LaAcAs2 (R-3m) was studied in r²SCAN+rVV10, where its valence-band separation Ev1 − Ev2 equals 0.00 eV.
Cs2Rb3TlBr6 (C2/m) was studied in r²SCAN+rVV10, where its closest Rb–Br contact distance equals 3.38 Å, its closest Tl–Br contact distance equals 3.40 Å and its closest Cs–Br contact distance equals 3.52 Å.
K(UO2)2(C2O4)2(OH)·2H2O (P2_1/m) was studied in r²SCAN+SOC, where its valence-band spin splitting equals 0.00 meV, its valence-band linear Rashba/Dresselhaus spin-splitting coefficient equals 0.00 eV Å, its spin-orbit-induced spin splitting in the conduction band equals 0.00 meV and its spin-splitting parameter α of the conduction band equals 0.00 eV Å.
Y2FeRh4B4 (Fmmm) was studied in DFT-r2SCAN, where its average partial charge on yttrium by Bader partitioning equals 1.77 e, its average partial charge on iron by Bader partitioning equals -0.14 e, its average partial charge on rhodium by Bader partitioning equals -0.59 e and its average partial charge on boron by Bader partitioning equals -0.26 e.
Within r²SCAN+rVV10, Cs2HgZn2Br6 (P-1) is found to have an E_form of -1.3 eV/atom.
Within DFT-r2SCAN, ordered Sr0.5Ca0.5Au3 (Pm-3) is found to have a V/N of 21 A^3/atom.
Within DFT-r2SCAN, Zr4RhSi (I422) is found to have a σ_abs/V for a small spherical nanoparticle in water at λ = 400–700 nm of 16 μm²/μm³ and a σ_abs/V for a small spherical nanoparticle in water at λ = 700–1350 nm of 3.7 μm²/μm³.
Within DFT-r2SCAN, ThMo2Si2C (P4/mmm) is found to have an absolute value of the nuclear quadrupole coupling constant of molybdenum of 7.62 MHz, a highest ν_NQR(Mo) of 2.06 MHz, a Vzz(Si) of 1.76 ×10²¹ V/m², an asymmetry parameter of the electric field gradient at Si of 0.00, a Vzz(C) of 1.97 ×10²¹ V/m² and an asymmetry parameter of the electric field gradient at C of 0.00.